Task: estimate the PET-MAD-S 1.6 (machine-learned potential) result for Ti4PdPt3Ge4 in P-43m.
Answer: longitudinal wave velocity of the polycrystalline aggregate 4.937 km/s, speed of sound (shear waves, polycrystal) 2.586 km/s and θD from elastic constants 331.9 K

Task: estimate the DFT (PBEsol) result for Te2SO9 in Cmmm (remark: doubtful).
Answer: electronic density of states near the Fermi level (within about 0.4 eV) 0.256 states/eV per atom